* HfRu$_2$As$_2$ (space group I4/mmm), fixed HfRu$_2$P$_2$ cell: PET-MAD-S 1.6 (machine-learned potential) softest optical mode frequency at q = 0 (negative if unstable) 101.0 cm^-1